iridium was studied in PBE, where its density of states within about 0.4 eV of the Fermi level equals 0.927 states/eV per atom.
The C_N defect (site 4 of 4) in Al₃N₂P (No. 156) (25% C) was studied in WC, where its density of states within about 0.4 eV of the Fermi level equals 0.121 states/eV per atom.
Within PBEsol, a neutral H vacancy in MgNiH2 (P4/mmm) (under +1% of biaxial strain in the (001) plane (on the ordered crystal's own axes), 32-atom cell) is found to have a density of states within about 0.4 eV of the Fermi level of 0.176 states/eV per atom.
Within LDA, B substituting for C in Si3C (R3m) (11.1% B) is found to have a density of states within about 0.4 eV of the Fermi level of 0.213 states/eV per atom.
Bi substituting for Si (next to 2 Mo, 5 Si and 3 W) in W2MoSi6 (C2/m) (1 in 30) was studied in r²SCAN+rVV10, where its density of states within about 0.4 eV of the Fermi level equals 0.117 states/eV per atom.
Ti₄HfCN₄ (No. 160) was studied in PBE, where its density of states within about 0.4 eV of the Fermi level equals 0.380 states/eV per atom.
The neutral Wᵢ defect in W₃VS₈ (No. 25) (24-atom cell) was studied in rev-vdW-DF2 (remark: doubtful: the cells may differ in a second way, such as a distortion that only some of them made, so their differences needn't come from the stated change), where its density of states within about 0.4 eV of the Fermi level equals 0.191 states/eV per atom.
Within PBEsol, a neutral Ti vacancy in ZrTiSi4 (Amm2) (30-atom cell) is found to have a density of states within about 0.4 eV of the Fermi level of 0.257 states/eV per atom.
Pt₁₀In₂AsP (No. 47) was studied in TPSS, where its density of states within about 0.4 eV of the Fermi level equals 0.233 states/eV per atom.
Mg₄GaBi (No. 166) was studied in PBEsol, where its density of states within about 0.4 eV of the Fermi level equals 0.179 states/eV per atom.
Within PBEsol, the Nb_Ti defect in Na₂CuTiS₄ (No. 187) (1 in 4) (remark: doubtful) is found to have a density of states within about 0.4 eV of the Fermi level of 0.519 states/eV per atom.
The B_C defect (site 3 of 3) in Si₆C₅Ge (No. 25) (20% B) was studied in r2SCAN, where its density of states within about 0.4 eV of the Fermi level equals 0.052 states/eV per atom.